Calculated properties

rev-vdW-DF2 predicts that IrH(PF3)4* → Ir(PF3)4* + H* on Ir(111) precovered with 5.0 P/nm² (1.61 nm² of surface per periodic cell) (remark: this method puts whole depositions too far uphill) has a reaction energy at infinite separation of the adsorbed species of -0.42 eV. optB88-vdW//rev-vdW-DF2 predicts that the reaction Al(hfac)Cl2* → Al(hfac)Cl* + Cl* on Al/Cu-terminated θ-CuAl2(101) (hfac: hexafluoroacetylacetonate) (remark: this method puts whole depositions too far uphill; the surface itself rearranges) has a reaction energy at infinite separation of the adsorbed species of -0.44 eV. rev-vdW-DF2//r2SCAN+rVV10 predicts that the reaction ZnEt* → Zn* + Et* (further dissociation; following ZnEt2 → ZnEt* + Et*; the grafted Zn is bonded to three W of the surface) on adsorbate-free W(110) (cell cross-section 1.13 nm² parallel to the surface) (remark: not checked against measurements) has a reaction energy of -0.03 eV and an energy of reaction to the product, lowest-energy site found of -0.55 eV. r2SCAN+rVV10 gives the etch step (*Ge)2(*GeH)Ge• + PF5(g) → (*Ge)2(*GeH)GeF + PF4(g) (the dangling bond taking F from PF5) on dimerized Ge(100)-(2×1) with one terminal Ge-H bond per dimer atom (computational cell spanning 1.28 nm² in the surface plane) (remark: not checked against measurements; other bonds change too) an E_rxn (non-interacting products minus non-interacting reactants) of 0.73 eV, an adsorbed product complex energy with respect to the isolated reactants of -0.02 eV and an energy required to desorb the volatile reaction product of 0.75 eV. RPBE//r2SCAN+rVV10 gives the etch step (*NH)3SiF + HF(g) + HF(g) → (*NH)2SiF2 + *NH2 + HF(g) (HF breaking the Si-N back bond, with a second HF as the proton's relay; NH in place of three of the site's O neighbours) on hydroxylated α-cristobalite SiO2(101) surface with a single-silanol density of 4.9 OH/nm² (simulation cell with a 1.63 nm² cross-section parallel to the surface) (remark: not checked against measurements) an energy of the separated products relative to the separated reactants of 0.12 eV, a reaction energy from the separated reactants to the separated products, at the best site found of -0.31 eV and a final-state energy before desorption, relative to the separated reactants of -0.03 eV. rev-vdW-DF2 gives the reaction Al(N(CH3)2)2I* → Al(N(CH3)2)I* + N(CH3)2* on Al-terminated D023-ZrAl3(110) (remark: this method puts whole depositions too far uphill) a reaction energy at infinite separation of the adsorbed species of -0.39 eV. RPBE//r2SCAN+rVV10 gives the ligand transfer F* + AlCl(CH3)2 → Cl* + AlF(CH3)2, which hands Cl to a top Pb atom (originally bonded to 7 F) on beta-PbF2 (111) (simulation cell with a 1.35 nm² cross-section parallel to the surface) (remark: not checked against measurements; may include a rearrangement of the surface) an energy of the separated products relative to the separated reactants of 0.61 eV. RPBE//rev-vdW-DF2 predicts that the reaction CCCHC(C)O* → CHCC* + CCO* on Al/Cu-terminated η2-CuAl(001) (axes b < c < a) (remark: not checked against measurements; the surface itself rearranges) has a reaction energy at infinite separation of the adsorbed species of 0.56 eV. PBE0-D3(BJ) on r2SCAN+rVV10 geometries gives the reaction Al-O + HF → Al-F + H-O of one molecule with one Al-O bond in vitreous LaAlO3 (lowest value found among bonds of this type) (remark: the same calculation in r2SCAN+rVV10 missed its lab check on reaction energies; a learned potential made the glass; the search is unsure in glasses with a metal; the attacked bond doesn't fully break) a ΔE_r with respect to the isolated gas molecule and the empty glass host (exothermic if < 0) of -2.09 eV. rev-vdW-DF2 on r2SCAN+rVV10 geometries gives the reaction Si-O + HCl → Si-Cl + H-O of one molecule with one Si-O bond in BSG dielectric containing four boron atoms per 15 silicon atoms (represented by Si30B8O72) (attack on the Si of one SiO4 unit, at a 1.63 Å bond selected for a low-lying product, leaving O attached to 1 B and 1 Si at an angle of 137°) (remark: the same calculation in r2SCAN+rVV10 missed its lab check on reaction energies; the glass is a bond-switching model) a ΔE_r with respect to the isolated gas molecule and the empty glass host (exothermic if < 0) of -0.20 eV. rev-vdW-DF2//r2SCAN+rVV10 gives the reaction SiH3* → SiH2* + H* (further dissociation; following SiH3(NiPr2) → SiH3* + NiPr2*; the grafted Si is bonded to one O of the surface) on clean (-111) face of m-HfO2 (calculated in a cell of 1.31 square nanometers) (remark: not checked against measurements) a reaction energy of 0.74 eV and a reaction energy (to the product, at the best site found) of -0.14 eV. r2SCAN+rVV10 gives the reaction PHC(CH3)3* → PH* + H* + CH2C(CH3)2(g) (β-hydride elimination; the group's β H atom goes to a surface Sb atom that is three or more bonds from its site) at two bonded surface atoms (Ga-PHC(CH3)3 and Sb-H) on otherwise adsorbate-free GaSb(110) surface (cell cross-section 1.58 nm² parallel to the surface) (remark: not checked against measurements) an energy change of reaction, final state = separated products of 3.09 eV, a reaction energy to the adsorbed products, before desorption of 2.76 eV and an energy cost of desorbing the gaseous product from the surface of 0.33 eV. rev-vdW-DF2 on r2SCAN+rVV10 geometries predicts that the reaction Si-O + NH3 → Si-NH2 + H-O of one molecule with one Si-O bond in amorphous Y2Si2O7 (lowest found in a search over such bonds) (remark: the same calculation in r2SCAN+rVV10 missed its lab check on reaction energies; a learned potential made the glass; the search is unsure in glasses with a metal) has a ΔE_r with respect to the isolated gas molecule and the empty glass host (exothermic if < 0) of 0.16 eV. RPBE//rev-vdW-DF2 predicts that MoCl(ad) → Mo(ad) + Cl(ad) on the Si-terminated Mo3Si(110) slab pre-dosed with 5.9 O per nm² (1.35 nm² of surface per periodic cell) (remark: this method puts whole depositions too far uphill; the layer rearranges into a higher form than its reference, and a lower one may exist) has a reaction energy at infinite separation of the adsorbed species of 0.77 eV. optB88-vdW//rev-vdW-DF2 gives the reaction Ru(C2H4)Cl(CO)3* → RuCl(CO)3* + C2H4* on Al/Ru-terminated RuAl(110) (remark: this method puts whole depositions too far uphill; a ligand is bound by another atom than usual) a reaction energy at infinite separation of the adsorbed species of -0.20 eV. RPBE//rev-vdW-DF2 gives AlH3(N(CH3)3)(a) → AlH2(N(CH3)3)(a) + H(a) on Ni2Al3 (10-11) with Al termination (remark: this method puts whole depositions too far uphill) a reaction energy at infinite separation of the adsorbed species of 0.03 eV. RPBE//rev-vdW-DF2 predicts that the reaction Ti(CH3)(Cp)* → Ti(CH3)* + (Cp)* on Si/Ti-terminated Ti5Si3(0001) (remark: this method puts whole depositions too far uphill; the program warned about an electronic state) has a reaction energy at infinite separation of the adsorbed species of 0.15 eV. rev-vdW-DF2 gives the reaction Ti(CH3)2(Cp)* → Ti(CH3)2* + (Cp)* on Si-terminated TiSi(210) (axes b < c < a) (remark: this method puts whole depositions too far uphill) a reaction energy at infinite separation of the adsorbed species of 0.46 eV. r2SCAN+rVV10 gives the reaction Ta-N + CH3OH → Ta-OCH3 + H-N of one molecule with one Ta-N bond in vitreous Ta3N5 (single 2.11 Å bond chosen for low E_TS, 6 N around the attacked Ta and 4 Ta around the leaving N, whose other bonds make 95°, 119° and 148° with this one) (remark: this method missed its lab check on reaction energies; a learned potential made the glass; other bonds change too; the search is unsure in glasses with a metal; the attacked bond doesn't fully break) a ΔE_r with respect to the isolated gas molecule and the empty glass host (exothermic if < 0) of 0.34 eV. optB88-vdW//rev-vdW-DF2 gives SiH2I2* ⟶ SiHI2* + H* on a 15.8 nm⁻² Si-precovered, Si-terminated PtSi(011) surface (b < a < c) (1.58 nm² of surface per periodic cell) (remark: not checked against measurements; the surface itself rearranges; the layer rearranges into a lower form than its reference; an adsorbed state may be short-lived; the search may have missed a lower arrangement of the layer) a reaction energy at infinite separation of the adsorbed species of -1.44 eV. r2SCAN on r2SCAN+rVV10 geometries gives the reaction Al-O + H2 → Al-H + H-O of one molecule with one Al-O bond in vitreous HfAl2O5 (one representative bond, r = 1.79 Å, attacked atom Al (neighbors O ×4), leaving atom O (neighbors Al ×2, Hf ×2, angles to the bond 107°/109°/110°)) (remark: the same calculation in r2SCAN+rVV10 missed its lab check on reaction energies; a learned potential made the glass; other bonds change too; the search is unsure in glasses with a metal; the attacked bond doesn't fully break) a ΔE_r with respect to the isolated gas molecule and the empty glass host (exothermic if < 0) of 2.12 eV. RPBE//rev-vdW-DF2 gives the dissociation of adsorbed CH3OH into adsorbed CH2OH and H on CH3-precovered Ru(0001) (5.9 CH3 per nm²) (1.02 nm² of surface per periodic cell) (remark: not checked against measurements) a reaction energy at infinite separation of the adsorbed species of -0.03 eV. RPBE//r2SCAN+rVV10 predicts that the reaction H* + H* → H2(g) (recombinative desorption) at two top atoms that face each other across a trough (Ga-H and As-H) on otherwise clean GaAs(110) (1.35 nm² cell) (remark: not checked against measurements) has an energy change of reaction, final state = separated products of -0.50 eV, a reaction energy to the adsorbed products, before desorption of -0.44 eV and an energy cost of desorbing the gaseous product from the surface of -0.06 eV. HSE06-D3(BJ)//r2SCAN+rVV10 predicts that the etch step *TiCl + *O + HF(g) + H2O(g) → *TiCl-F + *O-H + H2O(g) (HF splitting its H-F bond over TiCl and O, with H2O as the proton's relay) on chlorinated rutile TiO2(110), with 2.6 terminal Cl and 2.6 bridging Cl per nm² (1.15 nm² cell) (remark: not checked against measurements; includes the strain of a crowded layer; other bonds change too; sensitive to the slab's thickness) has an energy of the separated products relative to the separated reactants of -1.18 eV. r2SCAN+rVV10 predicts that the reaction As-Se + HF → As-F + H-Se of one molecule with one As-Se bond in vitreous As2Se3 (typical-bond average, N = 3) (remark: this method missed its lab check on reaction energies; a learned potential made the glass) has a ΔE_r with respect to the isolated gas molecule and the empty glass host (exothermic if < 0) of 0.40 eV. rev-vdW-DF2 predicts that the reaction HfNCl* → HfCl* + N* on Hf/N-terminated HfN(100) (remark: this method puts whole depositions too far uphill) has a reaction energy at infinite separation of the adsorbed species of 2.89 eV. optB88-vdW//rev-vdW-DF2 gives the reaction CH3CCH* → CH3CC* + H* on Co/Si-terminated CoSi2(110) (remark: not checked against measurements) a reaction energy at infinite separation of the adsorbed species of 0.94 eV. rev-vdW-DF2 predicts that SiH3Cl(ad) → SiH3(ad) + Cl(ad) on Co/Si-terminated CoSi(100) precovered with PF3 at 4.3 × 10¹⁴ cm⁻² (1.17 nm² of surface per periodic cell) (remark: not checked against measurements; it may split as it lands) has a reaction energy at infinite separation of the adsorbed species of -0.23 eV. r2SCAN+rVV10 predicts that the reaction Si-N + HBr → Si-Br + H-N of one molecule with one Si-N bond in amorphous Si40O40N18C10H14 cell representing SiOCN with 11 at.% H (single site selected for low E_TS, d(Si–N) = 1.69 Å, attacked Si bonded to 2 O + 2 N, leaving N to 1 H + 2 Si at θ = 117°, 135° from this bond) (remark: this method missed its lab check on reaction energies; the glass is a bond-switching model; the attacked bond doesn't fully break) has a ΔE_r with respect to the isolated gas molecule and the empty glass host (exothermic if < 0) of -0.46 eV. HSE06-D3(BJ)//r2SCAN+rVV10 predicts that the reaction SnCl4(g) → SnCl3* + Cl* (dissociative adsorption; SnCl3 goes to the Sn atom and Cl to the Ge atom) at neighbouring atoms of two dimers in one row (bare Ge and bare Sn) on Ge(001)-(2×1) with all other surface sites capped by H (cell cross-section 2.56 nm² parallel to the surface) (remark: not checked against measurements) has a reaction energy from separated reactants to product of -2.84 eV. RPBE//rev-vdW-DF2 predicts that Ta(CH3O)3(NH2)* decomposition to Ta(CH3O)2(NH2)* and CH3O* over the N-terminated (10-11) facet of epsilon-TaN (remark: this method puts whole depositions too far uphill) has a reaction energy at infinite separation of the adsorbed species of -0.23 eV. rev-vdW-DF2 predicts that the reaction MoCl5* + SiH3* → MoCl4* + SiH3Cl* on Si-terminated Mo5Si3(110) (remark: this method puts whole depositions too far uphill; a bond is so stretched that an adsorbate may be little more than its pieces) has a reaction energy at infinite separation of the adsorbed species of -0.26 eV.